According to r²SCAN+rVV10, strontium-doped ZrO₂, monoclinic P21/c polymorph, 3.12% cation-site substitution, 1.56% of O sites vacant as compensation (εxx = εyy = 0% referred to the polar phase's (001) plane, this phase's own lowest-energy orientation, one SQS realization, Zr₃₁SrO₆₃) has an effective coordination number of Sr of 5.7, an average length of bonds to Sr of 2.400 Å, an effective coordination number of Zr of 6.6, an average length of bonds to Zr of 2.138 Å, an effective coordination number of O of 3.4 and an average length of bonds to O of 2.140 Å.

According to r²SCAN+rVV10, strontium-doped HfO₂, monoclinic P21/c polymorph, 3.12% cation-site substitution, 1.56% of O sites vacant as compensation (εxx = εyy = -1% referred to the polar phase's (001) plane, this phase's own lowest-energy orientation, one SQS realization, Hf₃₁SrO₆₃) has an effective coordination number of Sr of 5.6, an average length of bonds to Sr of 2.384 Å, an effective coordination number of Hf of 6.6, an average length of bonds to Hf of 2.114 Å, an effective coordination number of O of 3.4 and an average length of bonds to O of 2.116 Å.

According to r²SCAN+rVV10, the tetragonal P42/nmc phase of HfO₂ in which strontium replaces 6.25% of the cations, filling consecutive cation planes normal to the polar phase's b axis one at a time, and 3.12% of the oxygen atoms are removed for charge balance (unstrained Hf₃₀Sr₂O₆₂ supercell) (remark: the tetragonal cell is distorted, and is tetragonal only on average) has an effective coordination number of Sr of 8.0, an average length of bonds to Sr of 2.520 Å, an effective coordination number of Hf of 6.7, an average length of bonds to Hf of 2.135 Å, an effective coordination number of O of 3.4 and an average length of bonds to O of 2.141 Å.

According to r²SCAN+rVV10, Sr-doped tetragonal (P42/nmc) Hf₀.₅Zr₀.₅O₂ with Sr on 3.12% of cation sites and compensating vacancies on 1.56% of O sites (εxx = εyy = +2% referred to the polar phase's (111) plane, this phase's own lowest-energy orientation, one SQS realization, Zr₁₆Hf₁₅SrO₆₃) (remark: the tetragonal cell is distorted, and is tetragonal only on average) has an effective coordination number of Sr of 7.5, an average length of bonds to Sr of 2.498 Å, an effective coordination number of Hf of 6.4, an average length of bonds to Hf of 2.131 Å, an effective coordination number of Zr of 6.4 and an average length of bonds to Zr of 2.145 Å.

At the r²SCAN+rVV10 level, the tetragonal P42/nmc phase of ZrO₂ in which strontium replaces 6.25% of the cations, filling consecutive cation planes normal to the polar phase's b axis one at a time, and 3.12% of the oxygen atoms are removed for charge balance (unstrained Zr₃₀Sr₂O₆₂ supercell) shows an effective coordination number of Sr of 7.4, an average length of bonds to Sr of 2.487 Å, an effective coordination number of Zr of 6.7, an average length of bonds to Zr of 2.153 Å, an effective coordination number of O of 3.4 and an average length of bonds to O of 2.160 Å.